{"compound": "RbKNiF6", "space_group": "F-43m", "method": "DFT-LDA", "excess enthalpy over a mechanical mixture of Fm3̄m K₂NiF₆ and Fm3̄m Rb₂NiF₆ [meV per atom]": 6.042}